formula; symmetry; system; method; remark; result
In-Ga-O in the amorphous phase (In:Ga at. ratio 1:2); -; "O atom (neighbours Ga at 1.82 Å (which has 3 O), Ga at 1.88 Å (4 O), Ga at 2.19 Å (5 O); 2.92 Å from the defect) at an O vacancy (charge +1; the missing O was bonded to 3 Ga; nearest metals Ga at 1.6 Å, Ga at 1.8 Å, Ga at 2.1 Å, In at 3.1 Å and Ga at 3.6 Å)"; HSE06 on r2SCAN geometries; "not checked against measurements; a learned potential made the glass; it may ionize in a larger cell; this form is never the stable one in HSE06"; "oxygen-17 isotropic hyperfine coupling (HFC) -51.2 MHz; ¹⁷O hyperfine coupling A_xx (smallest-magnitude principal value) -40.8 MHz; principal value of A(¹⁷O) with the second-largest magnitude -41.1 MHz; principal ¹⁷O hyperfine coupling constant of largest magnitude -71.7 MHz"
the aqueous cleavage of the Si-Si bond of SiF3-Si(SiH3)(GeH3)2 (a cluster model of SiGe) by F⁻; -; 3 further explicit waters, etchant at 1 mol/L, associative path; PBE0-D3(BJ)/SMD//B3LYP-D4; "this method missed its lab check; the change with temperature is unreliable"; log₁₀(k_TST/s⁻¹) per bond (80 °C, [etchant] = 1 M) 5.2
gaseous Hf(NMe2)3(OSiH3)⁺; -; doublet, cation of: tris(dimethylamido)(siloxo)hafnium; ωB97X-D3(BJ); -; "shortest Hf–N bond length (central atom to ligand) 2.001 Å; longest Hf–N distance from the central atom to a ligand 2.229 Å; d(Hf–O) 1.929 Å; θ_min(N–Hf–N) 99 °; largest angle subtended at Hf by two N atoms 116 °; smallest N–Hf–O valence angle 104 °"
initially bare tetragonal SrTiO3(001), TiO2-ended, after replacing 5.0 O per nm² by S; -; 1.21 nm² cell; r2SCAN+rVV10; a rebuilt layer, which a real surface needn't reach; broken back-bond count per simulation cell 9
OH-terminated α-cristobalite SiO2(101) with 4.9 single Si-OH groups per nm²; -; "band of the O-H stretch of weakly hydrogen-bonded OH bonded to Si (the lower in wavenumber of 2 such; one mode per cell) at the reacting site before the step O-HfCl3* + glycol → O-HfCl2(OCH2CH2OH)* + HCl (earlier: HfCl4 binds at O-H and loses Cl as HCl), cell area 1.6 nm²"; rev-vdW-DF2; not checked against measurements; per-cell infrared absorption intensity for light polarized normal to the surface 13 km/mol
monoclinic HfO2; P2_1/c; lithium–tin defect pair (Li(i)–Sn(Hf)), charge -1, atom: Sn with 7 O at 2.07 to 2.66 Å and 1 Li at 2.65 Å, part of the defect; r2SCAN ΔSCF; such values missed their lab check, which had only other elements; "Sn 3d binding energy minus that of tin substituting for hafnium in charge state 0 -2.15 eV; initial-state contribution to the Sn 3d core-level shift relative to substitutional Sn on the Hf site in charge state 0 -1.97 eV; final-state contribution to the Sn 3d core-level shift relative to Sn on the Hf site in charge state 0 -0.18 eV"
α-GaN; -; manganese–magnesium defect pair (Mn(Ga)–Mg(Ga)), minimum-energy configuration at every charge state; HSE06; not checked against measurements; "E_f(strained) − E_f(unstrained) for q = -1 at E_F = E_VBM, hydrostatic ΔV/V_0 = -1.5% 82 meV; E_f(strained) − E_f(unstrained) for q = -1 at E_F = E_VBM, hydrostatic ΔV/V_0 = +1.5% -85 meV; formation energy at -2% (001) biaxial strain relative to the unstrained crystal, charge state -1, Fermi level at the valence band maximum 135 meV; formation energy at +2% (001) biaxial strain relative to the unstrained crystal, charge state -1, Fermi level at the valence band maximum -399 meV; change in defect formation energy at -1% strain under uniaxial stress along [100] for charge state -1, most favorable orientation, Fermi level at the VBM -15 meV; change in defect formation energy at +1% strain under uniaxial stress along [100] for charge state -1, most favorable orientation, Fermi level at the VBM -90 meV"
Ga-Zn-O in the amorphous phase (Ga:Zn at. ratio 5:1); -; "O atom (bonded to 4 Ga; 3.58 Å from the defect) at interstitial H (charge -1; as a hydroxyl; nearest metals Ga at 2.4 Å, Ga at 2.5 Å, Ga at 2.8 Å, Ga at 3.0 Å and Ga at 3.2 Å)"; r2SCAN; "such values missed their lab check; a learned potential made the glass; metals trap two of the electrons; includes a lasting rearrangement of the glass"; "¹⁷O quadrupole coupling constant (C_Q) -1.62 MHz; quadrupolar asymmetry parameter η_Q 0.58"